2H-YCuO2 (space group P63/mmc) / r2SCAN's harmonic phonons / ΔE_g(ZPR) at fixed lattice constants with r²SCAN phonons: -300 meV / ΔE_g(300 K) at fixed lattice parameters with r2SCAN phonons: -430 meV
SrCeO3 (space group Pnma) / HSE06, with r2SCAN's spin-orbit correction / theoretical band gap energy E_g of the photodiode material: 4.03 eV
InCr4Se8 (indium chromium selenide) (space group F-43m) / Meep, on r2SCAN / wire-grid polarizer extinction ratio at 365 nm: 23.1 dB / wire-grid polarizer transmittance at 365 nm: 67 %
V8N (vanadium nitride) (space group P42/mnm), (310) facet / r2SCAN / surface formation energy: 2.98 J/m2
Ti-Au compound TiAu2 (space group I4/mmm) / PBEsol / highest magnetic moment on any atom: 0.35 Bohr magnetons / saturation magnetic polarisation J_s: 0.00 T / magnitude of the spin polarization at the Fermi level: 0.00 % / FM stabilisation energy against the most favourable competing order: -7 meV per magnetic atom
La2IrO6 (lanthanum iridium oxide) (space group P21/c) / r2SCAN / theoretical band gap E_g: 0.85 eV
NiPdSi2 (nickel palladium silicide) (space group Pmc21) / anisotropic Eliashberg theory in r2SCAN / anisotropic Eliashberg T_c (r2SCAN, with any spin-orbit correction): 0.1 K
SbPO4 (space group P21/c) / vdW-DF-cx / formation enthalpy: -1.93 eV atom⁻¹
Nd3BiO6 (neodymium bismuth oxide) (space group R-3) / HSE06 (remark: 4f levels left out) / theoretical band gap E_g: 3.81 eV
InSnSb (indium tin antimonide) (space group P3m1) / r2SCAN, for the best-conducting or the mean polarisation (remark: above a zero of ε1 at 0.89 eV that is too damped to count) / lowest plasmon energy (best-conducting or mean polarization): 13.56 eV
MgTi2N3 (space group P-3m1) / r2SCAN with the coupling to phonons / Sommerfeld constant γ from r2SCAN: 6.29 mJ/(mol K²)
Li7W5O16 (lithium tungsten oxide) (space group P1) / r2SCAN+U+rVV10 / shear modulus: 48 GPa / Young's modulus (Y): 122 GPa
Pr6MoO12 (praseodymium molybdenum oxide) (space group R-3) / HSE06 (remark: 4f levels left out) / theoretical E_g (direct): 3.56 eV
CdI2-type HfSe2 / rev-vdW-DF2 / mean atomic volume: 24.9 Å³/atom
Sc-Ti-Pb compound ScTi2Pb (space group Cmcm) / r2SCAN / highest magnetic moment on any atom: 1.37 Bohr magnetons / saturation magnetic polarisation J_s: 0.00 T / magnitude of the spin polarization at the Fermi level: 0.00 %
K4RuO5 (potassium ruthenium oxide) (space group C2), (11-1) facet / r2SCAN (remark: may be polar) / surface formation energy: 0.39 J/m2
Zr4Al2S (zirconium aluminum sulfide) (space group C2/m), (31-1) facet / r2SCAN / surface formation energy: 1.46 J/m2
SrHBr (space group P4/nmm) / AMSET (on r2SCAN's bands) / electron mobility in the photodiode: 19.4 cm²/Vs / μ_p in the photodiode: 8.8 cm²/Vs
Ag2MoCl6 (silver molybdenum chloride) (space group R-3) / HSE06 with spin-orbit coupling where it matters, at 300 K (remark: without spin-orbit coupling) / HSE06 electron DOS mass: 1.23 m₀
ordered BeSn0.5Si0.5Sb2 (space group I-4) / r2SCAN / ρ_calc: 5.13 g/cm3 / formation energy with respect to competing phases: 29 meV per atom / E_coh per atom: 3.21 eV atom⁻¹
Mg2HgTe3 (magnesium mercury telluride) (space group Cc) / HSEsol / theoretical band gap E_g: 2.04 eV
Ba2Cu2ThTe5 (space group C2/m) / r2SCAN+rVV10 / formation enthalpy: -1.32 eV atom⁻¹
RbCa(CO3)F (space group P-62m) / HSE06 / theoretical E_g (direct): 6.20 eV
Y6ZrO12 (yttrium zirconium oxide) (space group R-3) / r2SCAN / mean atomic volume: 13.8 Å³/atom
Sn3WO6 (space group P63) / HSE06 / theoretical E_g (direct): 2.82 eV
K5ThF9 (potassium thorium fluoride) (space group Cmc21), (023) facet / r2SCAN+rVV10 / surface formation energy: 0.47 J/m2
CaLa2Ru6P6 (calcium lanthanum ruthenium phosphide) (space group Immm) / r2SCAN / shear modulus: 67 GPa / Young's modulus (Y): 166 GPa
Sc2ZnS (space group P63/mmc) / r2SCAN / ρ_calc: 4.02 g/cm3 / formation energy with respect to competing phases: 141 meV per atom / E_coh per atom: 4.24 eV atom⁻¹ / total density of states (TDOS) at E_F: 0.68 per eV per atom
Hf-Ag compound HfAg3 (space group Pmmn) / r2SCAN / charge-current spin polarization P_j (majority spin positive): 0.00 % / smallest unscreened plasma frequency for any polarisation direction: 3.45 eV / maximum plasma frequency over all directions: 5.05 eV / resistivity–mean free path product: 14.6 10⁻¹⁶ Ω m² / ρ_0λ along the optimal transport axis: 9.7 10⁻¹⁶ Ω m² / resistivity times electron mean free path along the axis where the product is largest: 20.8 10⁻¹⁶ Ω m²
Mo-Ru compound Mo4Ru (space group R-3m), (10-14) facet / r2SCAN / work function φ: 3.66 eV
KTbTe4 (space group P4/nbm) / Boltzmann equation in the hybrid HSE06 / proportion of lattice thermal conductivity due to interband phonon tunnelling at 300 K (Boltzmann transport, HSE06): 9.07 % / lattice thermal conductivity anisotropy ratio κ_max/κ_min at 300 K (BTE, HSE06): 4.19 / phonon thermal conductivity κ_ph in the direction where it is lowest, from the Boltzmann equation with HSE06 at 300 K: 0.39 W m-1 K-1 / average phonon broadening relative to mode frequency at 300 K from the BTE with the HSE06 hybrid functional: 2.53 % / average lattice thermal conductivity at 300 K (HSE06): 1.23 W m-1 K-1
SmIO5(11-2) (space group C2/c) / r2SCAN+rVV10 / surface formation energy: 0.82 J/m2